Calculated properties

Within r²SCAN+rVV10, NiAu2(NH3)2(CN)4 in C2/c, #15 is found to have a gap slope with pressure of -446 meV/GPa, a calculated gap slope with log volume of 7.21 eV, a calculated least direct gap slope with log volume of 7.21 eV, a log moment slope with log volume of 0.00 and a hydrostatic bulk modulus of 16.2 GPa.